{"compound": "monoclinic KMoCl₆", "space_group": "Cm", "method": "r2SCAN+U+rVV10 shifted to the HSE06 gap", "index of refraction at 589 nm along a principal axis tilted 33° from b": 2.65, "refractive index (589 nm, 33° from c)": 2.68, "real part of the refractive index at 589 nm with the electric field 38° off the a axis": 3.37}
{"compound": "monoclinic Cs₂Hg₂UBr₆", "space_group": "C2/m", "method": "r2SCAN+rVV10 shifted to the HSE06 gap", "refractive index (589 nm, 8° from c)": 1.91, "589 nm index of refraction with vibration direction approximately normal to (100)": 1.94, "n (E ∥ b, λ = 589 nm)": 1.97}
{"compound": "orthorhombic CaAu₂GeS₄", "space_group": "I222", "method": "r2SCAN+rVV10 shifted to the HSE06 gap", "refractive index along the a axis at 589 nm": 2.79, "n (E ∥ b, λ = 589 nm)": 2.70, "index of refraction for c-polarized light (589 nm)": 2.68}
{"compound": "monoclinic RbAuH₂F₈", "space_group": "C2/m", "method": "r2SCAN+rVV10 shifted to the HSE06 gap", "n (E ∥ b, λ = 589 nm)": 1.59, "real part of the refractive index at 589 nm with the electric field 18° off the a axis": 1.61, "refractive index (589 nm, 30° from c)": 1.65}
{"compound": "tetragonal Ba₅Nd₈Mn₄O₂₁", "space_group": "I4/m", "method": "r2SCAN+U shifted to the HSE06 gap", "ordinary refractive index at 589 nm": 2.08, "index of refraction for c-polarized light (589 nm)": 2.04}
{"compound": "LuCuW2O8", "space_group": "P2/c", "method": "r2SCAN shifted to the HSE06 gap", "n (E ∥ b, λ = 589 nm)": 2.50, "real part of the refractive index at 589 nm with the electric field 36° off the a axis": 2.83, "refractive index (589 nm, 11° from c)": 3.05}
{"compound": "langasite-type Ba₃Ga₃NbSi₂O₁₄", "method": "r2SCAN shifted to the HSE06 gap", "ordinary refractive index at 589 nm": 1.82, "index of refraction for c-polarized light (589 nm)": 1.86}
{"compound": "tetragonal K₂NiO₂", "space_group": "I4/mmm", "method": "r2SCAN+U shifted to the HSE06 gap", "ordinary refractive index at 589 nm": 1.65, "index of refraction for c-polarized light (589 nm)": 2.00}
{"compound": "tetragonal Rb₂MgZnF₆", "space_group": "P4/mmm", "method": "r2SCAN shifted to the HSE06 gap", "ordinary refractive index at 589 nm": 1.48, "index of refraction for c-polarized light (589 nm)": 1.49}
{"compound": "Sr3Ti2VO9", "space_group": "C2/m", "method": "r2SCAN+U shifted to the HSE06 gap", "index of refraction at 589 nm along a principal axis tilted 48° from b": 2.30, "index of refraction at 589 nm along a principal axis tilted 42° from b": 2.31, "real part of the refractive index at 589 nm with the electric field 44° off the a axis": 2.34}
{"compound": "orthorhombic LiInZrS₄", "space_group": "Imma", "method": "r2SCAN shifted to the HSE06 gap", "refractive index along the a axis at 589 nm": 3.16, "n (E ∥ b, λ = 589 nm)": 2.78, "index of refraction for c-polarized light (589 nm)": 2.83}
{"compound": "La2AgIrO6", "space_group": "R-3", "method": "r2SCAN shifted to the HSE06 gap", "ordinary refractive index at 589 nm": 2.22, "index of refraction for c-polarized light (589 nm)": 2.08}